Calculated properties

compound & space group & method & remark & result \\
\hline
thallium lead tantalum sulfide Tl$_3$Pb$_2$TaS$_6$ & C2/m, #12 & r2SCAN meta-GGA & - & r2SCAN gap without the coupling 1.22 eV \\
LiCe$_2$CuO$_2$Se$_2$ & P$\bar{4}$m2, #115 & r2SCAN meta-GGA & - & theoretical band gap 0.64 eV \\
C$_{14}$H$_{14}$Zr & Cc, #9 & r²SCAN+rVV10 & - & field gradient Vzz (Zr) 8.14 ×10²¹ V/m²; field gradient's asymmetry (Zr) 0.06; quadrupole coupling size (Zr) 34.7 MHz; highest NQR line (Zr) 10.4 MHz \\
RuRhSn$_4$ intermetallic & I4/mcm, #140 & r2SCAN meta-GGA & - & resistivity times mean free path along worst axis 24.8 ×10⁻¹⁶ Ω m² \\
HfTiZnIn intermetallic & P4mm, #99 & r2SCAN meta-GGA & - & bulk modulus 107 GPa \\
lead gallium fluoride Pb$_5$Ga$_3$F$_{19}$ & I4cm, #108 & r2SCAN meta-GGA & - & electron effective mass 1.40 electron masses \\
lanthanum nickel ruthenium boride LaNi$_2$RuB & P4/mmm, #123 & r2SCAN meta-GGA & - & quadrupole coupling size (Ni) 3.79 MHz; highest NQR line (Ni) 1.92 MHz; field gradient Vzz (Ru) -7.48 ×10²¹ V/m²; field gradient's asymmetry (Ru) 0.00; quadrupole coupling size (Ru) 83.2 MHz; highest NQR line (Ru) 25.0 MHz \\
Cu2As2O7 & C2/m & r2SCAN meta-GGA & - & bulk over shear modulus 2.15; longitudinal sound speed 5.39 km/s; transverse sound speed 2.89 km/s; mean sound speed 3.22 km/s; Debye temperature 415 K; minimum lattice thermal conductivity 1.2 W/(m K) \\
Ba$_2$MgAu$_2$ intermetallic & Ibam, #72 & r2SCAN meta-GGA & - & interband ε2 (0.5 eV) 62; interband ε2 (0.75 eV) 38; interband ε2 (1 eV) 27; interband ε2 (1.25 eV) 22; interband ε2 (1.5 eV) 19; interband ε2 (2 eV) 13 \\
Sr2SiO4 & Fddd & r2SCAN meta-GGA & - & electron effective mass 0.44 electron masses \\
Ag$_2$ZnAl intermetallic & P4/mmm, #123 & r2SCAN meta-GGA & - & field gradient Vzz (Al) 0.18 ×10²¹ V/m²; field gradient's asymmetry (Al) 0.00; quadrupole coupling size (Al) 0.646 MHz; highest NQR line (Al) 0.194 MHz \\
titanium gold silicide TiAuSi$_2$ & Cmcm, #63 & r2SCAN meta-GGA & - & permittivity at 633 nm (ε1) 7.6; permittivity at 633 nm (ε2) 27 \\
barium vanadium molybdenum oxide BaVMo$_2$O$_8$ & P$\bar{3}$m1, #164 & r²SCAN+U & - & electrons per atom (filled shells, Ba 5p) 5.9; band centre from the valence band top (filled shells, Ba 5p) -13.57 eV; electrons per atom (filled shells, V 3d) 3.3; band centre from the valence band top (filled shells, V 3d) -1.58 eV; electrons per atom (filled shells, Mo 4d) 3.4; band centre from the valence band top (filled shells, Mo 4d) -6.73 eV \\
OsSbAs & Pmn2$_1$, #31 & r2SCAN meta-GGA & - & formation energy -0.15 eV per atom \\
Ba$_6$RhN$_2$Cl$_3$ & C2/m, #12 & r²SCAN+rVV10 & - & mean Bader charge (Ba) 1.30 e; mean Bader charge (Rh) -1.52 e; mean Bader charge (N) -1.85 e; mean Bader charge (Cl) -0.86 e \\
potassium niobium fluoride K$_3$NbF$_8$ & P6$_3$mc, #186 & r²SCAN+SOC & - & r2SCAN gap with the coupling 3.45 eV \\
VCrPt2 & P4/mmm & r2SCAN meta-GGA & - & electrons per atom (filled shells, V 3d) 3.8; band centre from the Fermi level (filled shells, V 3d) -1.92 eV; electrons per atom (filled shells, Cr 3d) 5.0; band centre from the Fermi level (filled shells, Cr 3d) -1.98 eV; electrons per atom (filled shells, Pt 5d) 8.9; band centre from the Fermi level (filled shells, Pt 5d) -4.13 eV \\
zirconium nickel arsenide Zr$_2$Ni$_2$As$_3$ & C2/m, #12 & r2SCAN meta-GGA & - & mean Bader basin volume (Zr) 14.0 Å³; mean Bader basin volume (Ni) 12.8 Å³; mean Bader basin volume (As) 21.1 Å³ \\
barium zinc hafnium sulfide Ba$_6$Zn$_6$HfS$_{14}$ & I4/mcm, #140 & r2SCAN meta-GGA & - & volume 24.5 Å³ per atom \\
CaY$_2$Rh$_9$ intermetallic & R$\bar{3}$m, #166 & r2SCAN meta-GGA & - & interband ε2 (3 eV) 15; interband ε2 (5 eV) 6.0 \\
SrCu4As3 & P4/mmm & r2SCAN meta-GGA & - & mean Bader charge (Sr) 1.40 e; mean Bader charge (Cu) 0.19 e; mean Bader charge (As) -0.73 e \\
La$_3$As$_2$S & Immm, #71 & r²SCAN+rVV10 & metallic, and in good metals electrons carry most of the heat & bulk over shear modulus 1.69; longitudinal sound speed 4.81 km/s; transverse sound speed 2.77 km/s; mean sound speed 3.07 km/s; Debye temperature 301 K; minimum lattice thermal conductivity 0.62 W/(m K) \\
zinc titanium selenide ZnTi$_2$Se$_4$ & Fd$\bar{3}$m, #227 & r2SCAN meta-GGA & - & states at the Fermi level 0.44 per eV per atom \\
cesium silver antimony iodide double perovskite & - & r²SCAN+rVV10 & - & mean Bader charge (Cs) 0.86 e; mean Bader charge (Ag) 0.40 e; mean Bader charge (Sb) 1.01 e; mean Bader charge (I) -0.52 e \\